Computed values

Mg2Pb2S3Se [Cmm2, #35]
functional: B1WC
volume: 28.8 Å³ per atom

MgSn2O3 [P4mm]
functional: M06-SX
theoretical band gap: 1.78 eV

FeZn2Al6 [P-62m, #189]
functional: PET-OMat-S (machine-learned potential)
bulk modulus: 84 GPa

C10H14O4Pt [P-1, #2], -0.8% (001) biaxial strain
functional: DD-RSH-CAM
theoretical smallest direct gap: 5.636 eV

ordered MgS0.125Se0.875 [P3m1, #156], -1.5% (0001) biaxial strain
functional: revPBE0
theoretical band gap: 4.53 eV

LaErNi4Ga2 [P-6m2, #187]
functional: r2SCAN meta-GGA
energy of formation: -0.52 eV per atom

Mg3Cd2BeSe6 [P3m1, #156]
functional: DFT-LDA
energy of formation: -0.88 eV per atom

MgHgGe2P4 [I-4, #82]
functional: HSE06 hybrid DFT
theoretical smallest direct gap: 1.835 eV
hole mass (harmonic mean over directions): 0.287 m_e

PtGeF4 [Pmn21], on the lattice of NiGeF4
functional: DFT-LDA
density of states within about 0.4 eV of the Fermi level: 0.487 states/eV per atom

CdZn2O3 [P3m1, #156]
functional: HSE06 hybrid DFT
theoretical smallest direct gap: 1.168 eV

Mn4Fe8CoNi [C2, #5]
functional: DFT (PBEsol)
remark: doubtful
density of states within about 0.4 eV of the Fermi level: 1.302 states/eV per atom
spin polarisation near the Fermi level: 1.73 %
largest spin moment on one atom: 1.548 μB

Ag2Cu4Pt [Imm2]
functional: EAM (force field)
remark: without LO-TO splitting
top optical phonon: 233 cm⁻¹